Formula & Case & Functional & Remark & EA (Arrhenius) for volatile product desorption at 250 °C [eV] & log10 of the pre-exponential factor for product desorption in s⁻¹ at 250 °C & log10 of the desorption rate constant of the gaseous product in s⁻¹ at 250 °C \\
\hline
amorphous SiO2 with 4.1×10¹⁴ OH/cm² & reaction O-H* + SiMe3(OMe) → O-SiMe3* + MeOH (SiMe3(OMe) = methoxytrimethylsilane), supercell area 1.45 nm², p_gas = 10 Pa & transition-state theory on r2SCAN+rVV10 & not checked against measurements; one patch of a glass that a learned potential made; the slab has a lower form & 0.36 & 15.8 & 12.3 \\